Computed values

| compound | case | theory | remark | result |
|---|---|---|---|---|
| InGaZnO4 quenched into the amorphous state at 3 K ps⁻¹ | O atom (bonded to 1 In, 2 Ga and 1 Zn; 2.79 Å from the defect) at an O vacancy holding one H (charge +1; as H on metal; the missing O was bonded to 1 In, 1 Ga and 2 Zn; nearest metals Ga at 1.9 Å, Zn at 2.1 Å, Zn at 2.5 Å, In at 2.6 Å and Ga at 3.5 Å) | r2SCAN | such values missed their lab check; a learned potential made the glass | quadrupole coupling C_Q of ¹⁷O -3.67 MHz; field-gradient asymmetry η 0.75 |
| amorphous GaZnO_x (Ga/Zn = 5/1) | O atom (bonded to 3 Ga at 1.81 to 1.90 Å), defect-free, melt-quenched sample 1 | r2SCAN with semicore states | such values missed their lab check; a learned potential made the glass | quadrupole coupling C_Q of ¹⁷O 5.57 MHz |